DFT-PBEsol run on Cu₂AgPO₄ in I4̄2m finished: formation energy = -1.1 eV per atom
PBEsol+DMFT run on Al₄NiCuRh₆ in I4/mmm, biaxially strained by +1.2% in the (001) plane finished: calculated bandgap = 0.0 eV